Computed values

Within rev-vdW-DF2, the reaction N2H4* → NH2NH* + H* on Ru(0001) precovered with 1.9 (MeCp) per nm² (1.59 nm² cell) is found to have a d(N–H) at the transition state for the bond being cleaved of 1.50 Å, a magnitude of the TS imaginary frequency with the slab atoms held fixed of 1233 cm⁻¹, a q_ads(TS), net Bader charge of -0.24 e and a ZPVE correction to the forward barrier height of -0.26 eV.